{"formula": "NbNiSi2", "sg": "P4/nmm, #129", "xc": "optB86b-vdW", "remark": "doubtful: it includes the strain energy of another functional's geometry", "formation energy from the elements [eV/atom]": -0.57}
{"formula": "Sr2ScAlO6", "sg": "Fm-3m", "xc": "HSE06", "remark": "doubtful: it includes the strain energy of another functional's geometry", "formation energy from the elements [eV/atom]": -2.64}
{"formula": "Mg2Cu3P", "sg": "R-3m, #166", "xc": "PBEsol", "formation energy from the elements [eV/atom]": -0.23}
{"formula": "Ga4S4TeSe", "sg": "Imm2", "xc": "r2SCAN", "formation energy from the elements [eV/atom]": -0.75}
{"formula": "dinickel germanide", "sg": "P63/mmc, #194", "xc": "r2SCAN", "formation energy from the elements [eV/atom]": -0.23, "lab value": "Ni2Ge (Pnma): formation enthalpy = -110.1 kJ/mol"}
{"formula": "HgSb2S4", "sg": "C2/m, #12", "xc": "PET-OMat-S+D3(BJ) (machine-learned potential)", "formation energy from the elements [eV/atom]": -0.34}
{"formula": "In2GaAl3Sb6", "sg": "P-4m2, #115", "xc": "PET-OMAD-S+D3(BJ) (machine-learned potential)", "formation energy from the elements [eV/atom]": -0.01}
{"formula": "CoPdP", "sg": "P4/nmm, #129", "xc": "N12", "formation energy from the elements [eV/atom]": -0.82}
{"formula": "AgHgInS3", "sg": "Cm, #8", "xc": "MS2", "remark": "doubtful: it includes the strain energy of another functional's geometry", "formation energy from the elements [eV/atom]": -0.33}
{"formula": "RuIr2CuAl4", "sg": "P4mm, #99", "xc": "LDA", "remark": "doubtful: it includes the strain energy of another functional's geometry", "formation energy from the elements [eV/atom]": -0.74}
{"formula": "PbZn3TeS3", "sg": "Pm, #6", "xc": "PBEsol", "formation energy from the elements [eV/atom]": -0.53}
{"formula": "hexagonal lanthanum oxide", "sg": "P-3m1, #164", "xc": "SCAN+rVV10", "remark": "doubtful: it includes the strain energy of another functional's geometry", "formation energy from the elements [eV/atom]": -3.84, "lab value": "formation enthalpy = -1794.1 kJ/mol, or -3.7189 eV/atom (298 K)"}
{"formula": "Li5PO", "sg": "P4/mmm, #123", "xc": "MACE-MPA-0 (machine-learned potential)", "formation energy from the elements [eV/atom]": -1.05}
{"formula": "AgCd2InSe4", "sg": "Cm, #8", "xc": "HSE06", "formation energy from the elements [eV/atom]": -0.64}
{"formula": "TeAsCl", "sg": "P63mc, #186", "xc": "PET-MAD-S 1.6+D3(BJ) (machine-learned potential)", "formation energy from the elements [eV/atom]": -0.40}
{"formula": "TaOs2In", "sg": "Fm-3m, #225", "xc": "RPA@r2SCAN", "formation energy from the elements [eV/atom]": -0.12}
{"formula": "YAl3C3", "sg": "P63/mmc", "xc": "PBEsol", "formation energy from the elements [eV/atom]": -0.34}
{"formula": "TiMoSe4", "sg": "P-6m2, #187", "xc": "MACE-MPA-0 (machine-learned potential)", "remark": "doubtful: it includes the strain energy of another functional's geometry", "formation energy from the elements [eV/atom]": -0.82}
{"formula": "Ti2Hf2CN3", "sg": "Imm2, #44", "xc": "r2SCAN", "formation energy from the elements [eV/atom]": -1.72}
{"formula": "Na2YScS4", "sg": "P-3m1", "xc": "PBEsol", "formation energy from the elements [eV/atom]": -1.82}
{"formula": "LaYCN2O2", "sg": "P3m1, #156", "xc": "WC", "formation energy from the elements [eV/atom]": -2.19}
{"formula": "NaRbTe", "sg": "P-62m", "xc": "LDA", "remark": "doubtful: it includes the strain energy of another functional's geometry", "formation energy from the elements [eV/atom]": -0.86}
{"formula": "Zr3RuCd2", "sg": "P4/mmm, #123", "xc": "vdW-DF", "formation energy from the elements [eV/atom]": -0.29}
{"formula": "BaMg5P4", "sg": "P-3m1, #164", "xc": "HSE06", "formation energy from the elements [eV/atom]": -0.89}